Simulation summary

Q: What does r²SCAN give for orthorhombic YHfZr₇Al₃ [Amm2]?
A: The shear modulus of elasticity is 53 GPa and the Young's modulus (Y) is 135 GPa.

Q: What does r²SCAN+rVV10 give for hexagonal WN(0001) grown on antifluorite K₂Te(111)?
A: The shortest film–substrate distance is 2.77 Å and the interface dipole Δ is 3.49 eV.

Task: estimate the r²SCAN+rVV10 with HSE06 band edges result for monoclinic Ta₂Se₃(10-1) on top of cubic MgS(100) (remark: this method failed a lab check: a barrier's change between two metals on one substrate).
Answer: n-type Schottky barrier 2.43 eV and p-type Schottky barrier 1.41 eV

Q: What does PBEsol give for monoclinic GeMoO₄ [C2/m]?
A: The compression modulus is 251 GPa.